Calculated properties

formula; system; theory; remark; result
a-GaZnO (Ga:Zn = 2:1); Ga atom (bonded to 4 O at 1.83 to 1.89 Å) (the lower in coupling of 2 such), defect-free quenched configuration #3; r2SCAN; "such values missed their lab check; a learned potential made the glass; the sign means little, as η is near 1"; "quadrupole coupling C_Q of ⁷¹Ga -12.9 MHz; field-gradient asymmetry η 0.95"
CoH(PF3)4* → CoH(PF3)3* + PF3* on I-precovered (3.8 nm⁻²) Co/Si-terminated CoSi(100); slab cell with a surface area of 1.56 nm²; harmonic transition-state theory on rev-vdW-DF2; "this method missed its lab check on clean surfaces' barriers; the search may have missed a lower arrangement of the layer; may be too fast, as any rise to the separated fragments isn't counted"; "log10 of the forward rate constant in s⁻¹ (200 °C) -1.4; log10 of the forward rate constant in s⁻¹ (300 °C) 1.0; log10 of the forward rate constant in s⁻¹ (400 °C) 2.7; log10 of the reaction probability per collision from the gas (300 °C, if the layer doesn't block it) -11.1"